According to HSE12s, neutral interstitial carbon in Co₂Al₃Si (Fd3̄m, #227) (simulation box of 24 atoms) has a density of states within about 0.4 eV of the Fermi level of 0.330 states/eV per atom.
At the GGA-PBEsol level, a (0001)-oriented surface of V₃Zn₃Al (P6₃/m, #176) (8.7 Å thick) shows a work function of 4.52 eV.